BaFe2PSb (space group I4mm), on the lattice of BaFe2PAs by DFT (PBE) → near-Fermi-level density of states (DOS, window half-width ≈ 0.2 eV) 0.639 states/eV per atom
PtRu3 (space group R-3m), -4.5% uniaxial strain along [1-100], other dimensions held by DFT (PBE) → near-Fermi-level density of states (DOS, window half-width ≈ 0.2 eV) 0.964 states/eV per atom, average electron speed at the Fermi level 5.346 10⁵ m/s, strain energy per atom 58.21 meV/atom, uniaxial stress σ (positive in tension) -31.10 GPa
MoGeSi (space group I4mm) by DFT (PBEsol) → near-Fermi-level density of states (DOS, window half-width ≈ 0.2 eV) 0.124 states/eV per atom
Ag5NiSn2 (space group Pm), (100) plane strained biaxially by +1% by DFT (PBEsol) → near-Fermi-level density of states (DOS, window half-width ≈ 0.2 eV) 0.383 states/eV per atom, strain energy per atom 1.309 meV/atom, average in-plane stress (tensile positive) 1.159 GPa
MgAl (space group R-3m) by DFT (PBE) → near-Fermi-level density of states (DOS, window half-width ≈ 0.2 eV) 0.416 states/eV per atom
Ta3V3GaGe (space group R3), +1.5% biaxial strain in the (10-10) plane by DFT (PBEsol) → near-Fermi-level density of states (DOS, window half-width ≈ 0.2 eV) 1.461 states/eV per atom, strain energy per atom 2.333 meV/atom, average in-plane stress (tensile positive) 2.021 GPa
Hg2CuTi-type Mn2CoGe, +1% [001] uniaxial strain by DFT-LDA → near-Fermi-level density of states (DOS, window half-width ≈ 0.2 eV) 0.851 states/eV per atom, average electron speed at the Fermi level 1.258 10⁵ m/s, spin polarisation in the vicinity of the Fermi level 92.26 %, largest local spin magnetic moment μ_spin 2.467 μ_B, strain energy per atom 0.418 meV/atom, uniaxial stress σ (positive in tension) 1.257 GPa
ScCrH2 (space group Pmmm), in the ScVH2 lattice by DFT (PBE) → near-Fermi-level density of states (DOS, window half-width ≈ 0.2 eV) 0.581 states/eV per atom, average electron speed at the Fermi level 2.824 10⁵ m/s, spin polarisation in the vicinity of the Fermi level -1.19 %, largest local spin magnetic moment μ_spin 2.291 μ_B
hcp zinc (space group P63/mmc), P = 5 GPa by DFT (PBE) → near-Fermi-level density of states (DOS, window half-width ≈ 0.2 eV) 0.189 states/eV per atom
B2 YCu by r2SCAN meta-GGA → near-Fermi-level density of states (DOS, window half-width ≈ 0.2 eV) 0.561 states/eV per atom, average electron speed at the Fermi level 6.203 10⁵ m/s
Li2CdSnSi2 (space group R3m), in the Li2CdSnGe2 lattice by DFT (PBEsol) → near-Fermi-level density of states (DOS, window half-width ≈ 0.2 eV) 0.178 states/eV per atom
Ti2CSe2 (space group I4/mmm), at 6 GPa by r2SCAN+rVV10 (remark: doubtful) → near-Fermi-level density of states (DOS, window half-width ≈ 0.2 eV) 0.302 states/eV per atom
RuNi (space group P3m1) by r2SCAN+rVV10 → near-Fermi-level density of states (DOS, window half-width ≈ 0.2 eV) 1.197 states/eV per atom
AuCuSb (space group P4/nmm) by DFT (PBEsol) → near-Fermi-level density of states (DOS, window half-width ≈ 0.2 eV) 0.327 states/eV per atom
Hf2Ag (space group I4/mmm), P = 1.5 GPa by SCAN → near-Fermi-level density of states (DOS, window half-width ≈ 0.2 eV) 0.367 states/eV per atom, average electron speed at the Fermi level 5.064 10⁵ m/s
PbSnO2Te (space group I4mm) by WC → near-Fermi-level density of states (DOS, window half-width ≈ 0.2 eV) 0.305 states/eV per atom
Sn6O (space group P-31m), at 2 GPa by DFT (PBEsol) → near-Fermi-level density of states (DOS, window half-width ≈ 0.2 eV) 0.543 states/eV per atom
InAl5 (space group C2/m), +4.5% [001] uniaxial strain by r2SCAN+rVV10 → near-Fermi-level density of states (DOS, window half-width ≈ 0.2 eV) 0.388 states/eV per atom
PtAg3 (space group Cmmm) by DFT (PBEsol) → near-Fermi-level density of states (DOS, window half-width ≈ 0.2 eV) 0.324 states/eV per atom, average electron speed at the Fermi level 9.918 10⁵ m/s
EuZnSn (space group Immm) by DFT (PBEsol) → near-Fermi-level density of states (DOS, window half-width ≈ 0.2 eV) 1.422 states/eV per atom, spin polarisation in the vicinity of the Fermi level 79.31 %, largest local spin magnetic moment μ_spin 6.560 μ_B
Ta2W3 (space group Fmmm), (010) plane strained biaxially by +1.2% by PW91 → near-Fermi-level density of states (DOS, window half-width ≈ 0.2 eV) 0.551 states/eV per atom
In4P3Cl3 (space group P-1), (001) plane strained biaxially by +1% by PBE+D3(BJ) → near-Fermi-level density of states (DOS, window half-width ≈ 0.2 eV) 0.370 states/eV per atom, strain energy per atom 0.903 meV/atom, average in-plane stress (tensile positive) 0.651 GPa
VZrS2Se2 (space group P3m1) by PBE+D3(BJ) → near-Fermi-level density of states (DOS, window half-width ≈ 0.2 eV) 0.351 states/eV per atom, spin polarisation in the vicinity of the Fermi level 63.29 %, largest local spin magnetic moment μ_spin 1.156 μ_B
Nb4BPTe2 (space group P-3m1) by DFT (PBE) → near-Fermi-level density of states (DOS, window half-width ≈ 0.2 eV) 0.574 states/eV per atom